Simulation summary

Mn substituting for Al at the Σ5 (310)[001] symmetric tilt grain boundary in θ-CuAl2, 2.2 solute atoms per nm² / DFT-PBEsol (remark: may include another fault beside the boundary) / magnetic moment of the Mn solute: 3.32 Bohr magnetons
substitutional Mn on the Ni site at the Σ5(210)[001] symmetric tilt grain boundary of CsCl-type NiAl, 1.36 solute atoms per nm² / DFT (LDA) / magnetic moment of the Mn solute: 2.80 Bohr magnetons